Calculated properties

With r2SCAN+U, we obtain for Br6PuSrTl (space group P-31c, no. 163) a field gradient Vzz (Tl) of 1.16 ×10²¹ V/m², a field gradient's asymmetry (Tl) of 0.53, a field gradient Vzz (Sr) of 1.55 ×10²¹ V/m², a field gradient's asymmetry (Sr) of 0.10, a quadrupole coupling size (Sr) of 11.4 MHz and a highest NQR line (Sr) of 1.90 MHz.
Calculations on Fr2MgZn3F12 (space group R-3m) with r2SCAN yield a field gradient Vzz (Fr) of -0.06 ×10²¹ V/m², a field gradient's asymmetry (Fr) of 0.00, a field gradient Vzz (Mg) of 0.22 ×10²¹ V/m², a field gradient's asymmetry (Mg) of 0.00, a quadrupole coupling size (Mg) of 1.08 MHz and a highest NQR line (Mg) of 0.324 MHz.